Simulation summary

| Formula | Symmetry | Theory | Computed band gap [eV] |
|---|---|---|---|
| ZrVAl | P4mm | r2SCAN | 0.00 |